Simulation summary

According to HSE06, a (10-10) film of Li3YAs2 (about 11 Å thick (on the ordered crystal's own axes), with Ag for the outermost Li) has a computed bandgap of 0.6 eV.
According to PBEsol, Ga₅P₃As₂ (space group Cm) has a longitudinal acoustic velocity (polycrystalline average) of 5.554 km s⁻¹, a polycrystalline shear wave velocity of 3.242 km s⁻¹ and a ΘD (elastic) of 387.6 K.
According to LDA, the (001) facet of KZrF₅ (space group Immm) (film thickness 4.6 Å) (remark: doubtful: it includes the strain energy of another functional's geometry) has a surface energy γ of 0.3 J m-2.
According to r²SCAN+D3(BJ)-ATM, the (11-20) facet of Ba₂Ag₂AsSb (space group P-6m2) (film thickness 9.4 Å) has a CBM depth below vacuum of 2.8 eV.
At the optB86b-vdW level, a neutral O interstitial in Hf8C4N3 (space group C2/m) (30-atom cell) shows a D(E) averaged from about 0.4 eV below to about 0.4 eV above EF of 0.240 states/eV per atom.
At the MS1 level, a neutral Y_Sc center (site 4 of 5) in YSc₅AlN₇ (space group Cm) (28-atom supercell, elemental reference states) (remark: doubtful: it includes the strain energy of another functional's geometry) shows an E_form of 1.0 eV.
At the PET-OMAD-S (machine-learned potential) level, Pb substituting for Ga in SrIrGaO6 (space group P312) (1 in 6) shows a ΔE_sub of 2.1 eV.
According to MACE-MPA-0 (machine-learned potential), HfZr7S4 (space group C2/m) (close pair) has an E_int of the pair (< 0 for attraction) of -0.004 eV.
At the rMS-RPBEl level, the (100) facet of CrIr (space group Pmma) (film thickness 8.3 Å) shows a work function φ of 4.9 eV.
According to PBEsol, Ru₃CuAl₆ (space group C2) has a D(E) averaged from about 0.4 eV below to about 0.4 eV above EF of 0.346 states/eV per atom.
According to rev-vdW-DF2, Pb substituting for Ga in La5Ru2Ga (space group Fmmm) (1 in 4) has a D(E) averaged from about 0.4 eV below to about 0.4 eV above EF of 0.865 states/eV per atom.
At the PBEsol level, CrPt₅ (space group Cmmm) (remark: without LO-TO splitting) shows an ω_max(Γ) of 219 cm-1.
According to HSE06, Cd₂MgS₃ (space group Cc) has a formation energy per atom of -1.0 eV/atom.
According to PET-OMat-S (machine-learned potential), Cd₂SnGeAs₄ (space group I-42m) has a bulk elastic modulus of 49 GPa.
At the PBEsol+DMFT level, B substituting for O (site 1 of 2) in 6H-BaFeO3 (space group P63/mmc) (1 in 18) shows a largest persistent d-electron local moment in the paramagnet of 4.570 Bohr magnetons and a largest instantaneous d-electron local moment of 4.615 Bohr magnetons.
According to GAM, the (311) surface of Cu3Ge (space group Pm-3m) (6.6 Å film) (remark: doubtful: it includes the strain energy of another functional's geometry) has a surface energy γ of 1.4 J m-2.